DFT results

Within r²SCAN, YCoGe3 (I4mm) is found to have a formation energy per atom of -0.47 eV per atom.

Within DD-r2SCANH with spin-orbit coupling, double perovskite barium magnesium tungstate is found to have a calculated band gap Eg of 5.24 eV.